| Crystal | Symmetry | Theory | E$_{form}$ [eV/atom] |
|---|---|---|---|
| Mo$_5$As$_2$P$_3$ | P$\bar{6}$m2 | N12 | -0.72 |